{"formula": "baddeleyite-type hafnium(IV) oxide", "case": "complex formed by a tin-on-hafnium substitution and a nitrogen interstitial defect (Sn_Hf–N_i), charge +2, spin 1/2, about C1 symmetry, nucleus: Hf with 7 O at 2.06 to 2.27 Å and 1 N at 2.38 Å, 2.38 Å from the atom with the most spin", "xc": "DD-PBE0 on HSE06 geometries", "site spin magnetisation (Voronoi-cell integration) [electrons]": -0.007}